First-principles data

At the DFT-PBEsol level, Pt2PdNiSi4 (Pm) (+0.75% biaxial strain in the (001) plane) shows a cell length a of 5.490 Å, a lattice constant b of 3.537 Å, a c lattice constant of 5.856 Å, a crystal density of 9.749 g/cm^3, an average nearest-neighbor distance of 2.376 Å and a shortest Pd nearest-neighbour distance of 2.412 Å.
According to SevenNet-l3i5 (machine-learned potential), Cs2AgTiF6 (Fm-3m, #225) has a mean atomic volume of 23 Å³/atom.
According to PBE+D3(BJ), CdZnS2 (Pm, #6) (+1.5% (001) biaxial strain) has an electron effective mass m* of 0.15 m_0.
According to MACE-MPA-0 (machine-learned potential), TiSn3O8 (Pmmm) has a mean atomic volume of 11 Å³/atom.
At the DFT-PBEsol level, WFe (Cmmm, #65) (uniaxially strained by +2% along [001], zero transverse strain) shows a calculated E_gap of 0.0 eV.
According to LAK, LiMg6InO8 (P4/mmm) (+0.75% biaxial strain in the (110) plane) (remark: doubtful: it includes the strain energy of another functional's geometry) has an E_strained − E_unstrained of 3.429 meV atom⁻¹.
At the DFT-PBE level, ahrensite (Fe2SiO4) (-1.5% (001) biaxial strain) shows a DOS near E_F (about ±0.4 eV) of 0.421 states/eV per atom, a spin polarisation in the vicinity of the Fermi level of -99.73 %, a largest atomic spin magnetic moment of 3.578 Bohr magnetons and a ⟨σ_∥⟩ (tension positive) of -5.006 GPa. As measured, unstrained Fe2SiO4 (olivine, Pnma) has an ordered moment of 3.9 μB (for Fe, Fe II site, neutron diffraction).
According to DFT (LDA), WCoCu (P3_112, #151) has a ΔH_f of 0.2 eV/atom.